crystal & space group & functional & remark & E_f [eV atom⁻¹] & experimental value \\
\hline
ordered Ca₀.₅Sr₀.₅SnO₃ & P4/mmm & MS2 & - & -2.38 & - \\
Sn₃Si₄C₅Ge₂ & Cm & r2SCAN & - & 0.38 & - \\
ordered SbP₀.₅As₁.₅Ga & R3m & PBEsol & - & 0.03 & - \\
Sb₂Fe₂P₃Cl₃ & Pmm2 & PBEsol & - & -0.06 & - \\
NbRu₂Al & Fm3̄m & optB88-vdW & - & -0.65 & - \\
Ti₃Si₃C₅ & Cm & r²SCAN+rVV10 & doubtful: it includes the strain energy of another functional's geometry & -0.11 & - \\
CuSe & Cmcm & PBE+D3(BJ) & - & -0.07 & formation enthalpy = -36.8 kJ/mol (β, 298 K) \\
KLaZr2O6 & Amm2 & SevenNet-0+D3(BJ) (machine-learned potential) & - & -3.25 & - \\